Q: What does r²SCAN+rVV10 shifted to the HSE06 gap give for cubic Bi4Au3Ce3 (I-43d, #220)?
A: The direct optical absorption coefficient α at λ = 589 nm is 75 per μm and the theoretical maximum power conversion efficiency of a 0.5 μm thick solar cell from direct absorption is 25.9 %.

Q: What does r²SCAN shifted to the HSE06 gap give for cubic IrMgSr2O6 (Fm-3m, #225)?
A: The direct optical absorption coefficient α at λ = 589 nm is 0.80 per μm and the theoretical maximum power conversion efficiency of a 0.5 μm thick solar cell from direct absorption is 14.5 %.